According to PET-OMat-S+D3(BJ) (machine-learned potential), GeSSe (Pc) has a modulus of rigidity (Hill average) of 17.21 GPa, an aggregate Young's modulus Y (VRH) of 41.31 GPa, a highest zone-center phonon frequency of the computed cell of 377.4 1/cm and an energy relative to the I212121 ordering of 1.926 meV per atom.
At the DFT (PBE) level, NaVSe₂ (R3̄m) shows a calculated band gap Eg of 0.00 eV.
At the DFT (PBEsol) level, MgCrPBr (Pmm2) (+4.5% shear strain between [010] and [001]) shows a nearest-neighbor distance averaged over all atoms of 2.431 Å, a minimum first-shell distance around Mg of 2.453 Å and a first-shell Mg bond distance (max.) of 2.689 Å.
According to PBE+D3(BJ), α-quartz GeO2 (P3221) (remark: doubtful) has a directionally averaged hole effective mass (harmonic mean) of 5.086 m_0.